Zr3TiSe8 (space group Imm2) by r²SCAN → ΔHf -1.4 eV atom⁻¹
triclinic Cd4SSeSn4Te6 (space group P-1) by WC (remark: doubtful: it includes the strain energy of another functional's geometry) → ΔHf -0.3 eV atom⁻¹
tetragonal HO2PbV (space group P4/mmm) by HSE06 → ΔHf -1.4 eV atom⁻¹
monoclinic CdHgMg4Se8Sn2 (space group Pm) by PET-MAD-S 1.6 (machine-learned potential) → ΔHf -0.9 eV atom⁻¹
Tl3AsSeS2 (space group Cm) by rev-vdW-DF2 → ΔHf -0.4 eV atom⁻¹
orthorhombic Nb3PtTa2 (space group Cmmm) by r²SCAN → ΔHf -0.2 eV atom⁻¹
cubic Ni7Si (space group Fm-3m) by GGA-PBEsol → ΔHf -0.2 eV atom⁻¹
rhombohedral Al4CI6O (space group R3m) by LDA (remark: doubtful: it includes the strain energy of another functional's geometry) → ΔHf -0.6 eV atom⁻¹
C12H4I4O2S4 (space group P-1) by LDA → ΔHf 0.0 eV atom⁻¹
monoclinic Ag2Cu4In2Pd (space group C2/m) by HSE06 (remark: doubtful: it relaxed to a cell whose proportions differ from the given one's by over 8%) → ΔHf -0.1 eV atom⁻¹
rhombohedral AlCu3Ti (space group R3m), R3m site ordering, fraction of unlike pairs = 50% by SevenNet-0 (machine-learned potential) → ΔHf -0.2 eV atom⁻¹
orthorhombic Hg4PbSeTe4 (space group Imm2) by r2SCAN+rVV10 → ΔHf -0.2 eV atom⁻¹
trigonal Bi2O9Sr3Zn (space group P-3m1) by r²SCAN → ΔHf -1.9 eV atom⁻¹
monoclinic CoH6NaPb (space group Cm) by r²SCAN → ΔHf 0.0 eV atom⁻¹
tetragonal Cu8Ge (space group I4/mmm) by r²SCAN → ΔHf 0.0 eV atom⁻¹
BaAu2Pb2 (space group P21/m) by GGA-PBEsol → ΔHf -0.5 eV atom⁻¹